DFT results

We ran r²SCAN on the (010) surface of Hf₅NbC₆ (C2/m) (terminated by Hf₂C₂ over HfNbC₂) and found that its out-of-plane displacement of outer carbon atoms (positive away from the slab centre) is -0.08 Å and its out-of-plane displacement of outer hafnium atoms (positive away from the slab centre) is -0.14 Å.
When the (010) surface of Tm(SeO₃)Cl (Pnma) (terminated by O over TmSeOCl) is calculated with r²SCAN, the out-of-plane displacement of outer oxygen atoms (positive away from the slab centre) is 0.03 Å.
When the (112̄0) surface of CdZnSeS (R3m) (terminated by CdZnSeS over CdZnSeS) is calculated with r²SCAN, the out-of-plane displacement of outer cadmium atoms (positive away from the slab centre) is -0.25 Å, the out-of-plane displacement of outer sulfur atoms (positive away from the slab centre) is -0.23 Å, the out-of-plane displacement of outer zinc atoms (positive away from the slab centre) is -0.67 Å and the out-of-plane displacement of outer selenium atoms (positive away from the slab centre) is 0.46 Å.
We ran r²SCAN on the (112) surface of Nb₅Si₃ (I4/mcm) (terminated by half a layer of Nb over Nb) and found that its out-of-plane displacement of outer niobium atoms (positive away from the slab centre) is -0.20 Å.
When the (100) surface of BaCuScSeS2 (Cmcm) (ending in BaCuScSeS2 over BaCuScSeS2) is calculated with r²SCAN, the out-of-plane displacement of outer barium atoms (positive away from the slab centre) is 0.15 Å, the out-of-plane displacement of outer copper atoms (positive away from the slab centre) is -0.22 Å, the out-of-plane displacement of outer scandium atoms (positive away from the slab centre) is -0.50 Å, the out-of-plane displacement of outer selenium atoms (positive away from the slab centre) is 0.36 Å and the out-of-plane displacement of outer sulfur atoms (positive away from the slab centre) is -0.09 Å.
When the (110) surface of EuSi6 (Cmcm) (ending in 2 Si over Eu) is calculated with r²SCAN, the out-of-plane displacement of outer silicon atoms (positive away from the slab centre) is -0.49 Å.
When the (101̄0) surface of CaAgBi (P6₃mc) (terminated by AgBi over 2 Ca) is calculated with r2SCAN+rVV10, the out-of-plane displacement of outer silver atoms (positive away from the slab centre) is -0.17 Å and the out-of-plane displacement of outer bismuth atoms (positive away from the slab centre) is 0.10 Å.
When the (110) surface of ZnBeTe₂ (I4̄2d) (terminated by Te over ZnBe) is calculated with r2SCAN+rVV10, the out-of-plane displacement of outer tellurium atoms (positive away from the slab centre) is 0.18 Å.